Calculated properties

- tetragonal yttrium nickel silicide (YNi2Si2) (#139), (112)-oriented surface, without spin polarization: DFT-r2SCAN work function 4.30 eV
- hexagonal tantalum molybdenum silicide (Ta2Mo3Si) (#194), (11-20)-oriented surface: r2SCAN+rVV10 work function 3.79 eV
- tetragonal intermetallic CaPtAl3(100) surface (#107): DFT-r2SCAN work function 4.05 eV
- W3Ge4 (I4/mmm), (110) surface: DFT-r2SCAN work function 4.39 eV